Calculated properties

HSE gives In2NSc6 in Fm-3m, No. 225 (remark: doubtful: it includes the strain energy of another functional's geometry) a ΔH_f of -0.81 eV per atom.
DFT-LDA gives BiO6Sr3 in R-3, No. 148 a ΔH_f of -2.33 eV per atom.